Computed values

Compound  Symmetry  Case  Theory  Lattice constant a [Å]  Mean distance from the doped site to its 3 nearest neighbours [Å]  Change in volume per atom [%]
ZrOS  P2$_{1}$3  N$_{O}$ center, on 1 of 8 sublattice sites  LDA  5.620  2.033  0.112